Simulation summary

Task: estimate the an optimally tuned hybrid with spin-orbit coupling result for double perovskite Ba₂InSbO₆.
Answer: calculated electronic band gap 3.38 eV

Q: What does DD-r2SCANH with spin-orbit coupling give for RbTaB2O6 [Pmn21]?
A: The calculated electronic band gap is 6.88 eV.

Task: estimate the HSE06+D3 result for LuBi₃O₄Se₂ [Cm].
Answer: calculated electronic band gap 2.12 eV

Task: estimate the r2SCANh result for CuBe₂B [Fm3̄m].
Answer: calculated electronic band gap 0.00 eV

Task: estimate the r²SCAN result for TlScO₂ [Pmmn].
Answer: calculated electronic band gap 0.82 eV

Task: estimate the HSE result for NaLiPdO₂ [Imm2].
Answer: calculated electronic band gap 3.17 eV

Task: estimate the r2SCAN+rVV10 result for LiCuTiBr₆ [P1].
Answer: calculated electronic band gap 0.83 eV

Q: What does HSE give for TlVHBr₂ [Cmcm]?
A: The calculated electronic band gap is 2.80 eV.